Crystal; Symmetry; System; Functional; Remark; Formation energy [eV]
Si3C2Ge; #31; neutral interstitial carbon, 24-atom cell, from the pure elements; PBEsol; -; 1.72
NiPt; #12; neutral platinum vacancy (next to 8 Ni and 4 Pt), 32-atom cell, Ni-rich; HSE06; doubtful: it includes the strain energy of another functional's geometry; 0.21
MgHg6Te7; #8; neutral interstitial tellurium, 42-atom cell, from the pure elements; MACE-MPA-0 (machine-learned potential); -; 1.22
GaAl5N6; #156; neutral aluminum vacancy (site 1 of 5), 48-atom cell, from the pure elements; PET-OMat-S+D3(BJ) (machine-learned potential); -; 9.01
Ru4Ir; #166; neutral iridium vacancy, 35-atom cell, Ru-rich; PBEsol; -; 2.97
ScNi4Au; F-43m; neutral Au vacancy, 24-atom cell, from the pure elements; optB86b-vdW; doubtful: it includes the strain energy of another functional's geometry; 2.32
La3TiPd12; #123; neutral palladium vacancy (site 5 of 5), 32-atom cell, from the pure elements; vdW-DF2; doubtful: it includes the strain energy of another functional's geometry; 0.63
RhCuZn6; #25; neutral rhodium vacancy, 32-atom cell, from the pure elements; r²SCAN; -; 1.72
BaSrZn2; #123; neutral hydrogen interstitial, 32-atom cell, from the pure elements; r²SCAN; -; -0.42
Ti2PdSi2; #127; neutral antisite palladium on the titanium sublattice, 30-atom cell, from the pure elements; PBEsol; -; 1.15
W2TiMoTe8; #156; neutral tungsten vacancy (site 2 of 2), 36-atom cell, from the pure elements; rev-vdW-DF2; doubtful: it includes the strain energy of another functional's geometry; 2.82
MgAg2Cu; I-4m2; neutral Mg vacancy, 36-atom cell, from the pure elements; HSE06; doubtful: it includes the strain energy of another functional's geometry; 1.53
La2Ni4AgP3; P-4m2; neutral La vacancy, 30-atom cell, from the pure elements; PBEsol; -; 4.45
hexagonal lanthanum bromide; -; neutral oxygen interstitial, 24-atom cell, Br-rich; r²SCAN; -; 0.31
HfSn2S2Se4; -; neutral Se vacancy (next to 2 Hf and 1 Sn) in a sheet, 27-atom cell, from the pure elements; optB88-vdW; doubtful: it includes the strain energy of another functional's geometry; 1.39
ScTl2InBr6; R3; neutral Sc-on-Tl antisite (site 2 of 2), 30-atom cell, from the pure elements; PBEsol; -; -0.09
Ca2Cu4PtGe3; #115; neutral antisite platinum on the germanium sublattice (4-fold site), 30-atom cell, from the pure elements; r²SCAN; -; -0.38
La2Pd3Ge5; #15; neutral interstitial germanium, 40-atom cell, from the pure elements; PBEsol; -; 3.04
CaY2Rh9; #12; neutral rhodium vacancy (site 1 of 3), 36-atom cell, from the pure elements; r²SCAN; -; 1.96
Zr7C3N4; C2/m; neutral N interstitial, 42-atom cell, from the pure elements; LDA; doubtful: it includes the strain energy of another functional's geometry; 1.30
Hf2PdNi3Al2; P-4m2; neutral Al-on-Hf antisite, 32-atom cell, from the pure elements; HSE06; doubtful: it includes the strain energy of another functional's geometry; 0.22
Cd4HgZnS6; #156; neutral interstitial cadmium, 36-atom cell, from the pure elements; HSE06; doubtful: it includes the strain energy of another functional's geometry; 1.86
Ru3PtGa4; #166; neutral platinum vacancy, 32-atom cell, from the pure elements; HSE06; doubtful: it includes the strain energy of another functional's geometry; 2.69
SrRh4Si3; #123; neutral interstitial strontium, 32-atom cell, from the pure elements; LDA; doubtful: it includes the strain energy of another functional's geometry; 3.69
TiSn4S9Se; #1; neutral sulfur vacancy (site 5 of 9), 30-atom cell, from the pure elements; HSE06+D3(BJ); doubtful: it includes the strain energy of another functional's geometry; 2.32
GaAlAsSb; #115; neutral antisite antimony on the aluminum sublattice (next to 4 As), 32-atom cell, from the pure elements; r²SCAN; -; 2.71
CoPTe; #31; neutral antisite cobalt on the phosphorus sublattice, 24-atom cell, from the pure elements; r²SCAN+rVV10; doubtful: it includes the strain energy of another functional's geometry; 2.91
CaLaAgSe3; #11; neutral silver vacancy, 24-atom cell, from the pure elements; r²SCAN+D4; doubtful: it includes the strain energy of another functional's geometry; 0.94
CaAlB3O7; #67; neutral antisite aluminum on the boron sublattice (site 2 of 2), 48-atom cell, from the pure elements; BEEF-vdW; doubtful: it includes the strain energy of another functional's geometry; 0.63
TaRh6Pt5; Cmmm; neutral Pt vacancy (site 2 of 3), 36-atom cell, from the pure elements; HSE06; doubtful: it includes the strain energy of another functional's geometry; 2.52
Cs3Au2I; #123; neutral gold vacancy, 24-atom cell, from the pure elements; MACE-MPA-0 (machine-learned potential); -; 0.71
La2Pt5Zn5; #47; neutral lanthanum vacancy (next to 6 Pt and 12 Zn), 24-atom cell, from the pure elements; PET-OMAD-S (machine-learned potential); -; 3.91